Simulation summary

a Ga vacancy near the interface of Al2SiO5 on GaN(0001), 1.5 Å into the GaN from interface 2, the N face, (000-1), of GaN against Al2SiO5, at a site bonded to 4 N by HISS (remark: one site in one model; the defect moves or rebonds away from this site; includes a wider rearrangement of the stack; not converged with the cell's size; the same calculation in HSE06 missed its lab check) => effective electron correlation energy, U_eff, of the defect in charge state +3 0.67 eV, effective electron correlation energy, U_eff, of the defect in charge state +2 0.67 eV
an O vacancy near the interface of amorphous Al2O3 on ZnO(11-20), 5.5 Å into the ZnO from interface 1, at a site bonded to 4 Zn by DFT-HSE06 (remark: one site in one model; this method missed its lab check) => effective electron correlation energy, U_eff, of the defect in charge state +1 -0.52 eV
near-interfacial Si-site C in the SiO2/4H-SiC(1-100) system, depth 0.3 Å on the 4H-SiC side of interface 2, 3C+1O coordination by HISS (remark: one site in one model; the same calculation in HSE06 missed its lab check) => effective electron correlation energy, U_eff, of the defect in charge state 0 3.35 eV, effective electron correlation energy, U_eff, of the defect in charge state -1 0.09 eV
interstitial H near the interface of SiO2 on GaN(1-100), 0.1 Å into the amorphous SiO2 from interface 1, bonded to 1 N at charge +1, bonded to 1 N at charge -1 by HISS (remark: one site in one model; the H stays a proton, with its electrons on the stack's own atoms; its depth differs with its charge; the same calculation in HSE06 missed its lab check) => effective electron correlation energy, U_eff, of the defect in charge state 0 0.18 eV
O interstitial near the amorphous Al2O3/bixbyite In2O3(001) interface, 2.7 Å into the amorphous Al2O3 layer from interface #2, charge-+2 geometry bonded to 1 Al + 1 In + 1 O, charge--2 geometry bonded to 2 Al + 2 In by TASK (remark: one site in one model; includes a wider rearrangement of the stack; the defect moves or rebonds away from this site; not converged with the cell's size; its depth differs with its charge; the same calculation in HSE06 missed its lab check) => effective electron correlation energy, U_eff, of the defect in charge state -1 1.02 eV
O interstitial near the amorphous Al2O3/amorphous InGaZn4O7 interface, 4.3 Å into the amorphous InGaZn4O7 from interface 1, bonded to 1 Ga + 1 In + 2 Zn at charge 0, bonded to 2 Al + 1 In + 1 Zn at charge -2 by DFT-HSE06 (remark: one site in one model; includes a wider rearrangement of the stack; the defect moves or rebonds away from this site; not converged with the cell's size; its depth differs with its charge; this method missed its lab check) => effective electron correlation energy, U_eff, of the defect in charge state -1 -1.60 eV
O_i near Al2O3/Ga-terminated GaAs(001), 8.1 Å into the GaAs from interface 2, the lower cation-terminated (001) face of GaAs against Al2O3, bonded to 1 As + 1 Ga at charge 0, bonded to 4 Ga at charge -2 by TASK (remark: one site in one model; the same calculation in HSE06 missed its lab check) => effective electron correlation energy, U_eff, of the defect in charge state -1 -2.02 eV
oxygen interstitial (O_i) in amorphous In-Zn oxide with In:Zn = 5:1, at a site where it relaxes in charge state 0 to a peroxide ion, with O–In bonds of 2.12 and 2.19 Å on one O and 2.18 and 2.42 Å on the other by DFT-HSE06 (remark: a learned potential made the glass; not checked against measurements, and a related check on crystals missed; a single hole may be bound too weakly; one site in one model) => effective correlation energy U -1.21 eV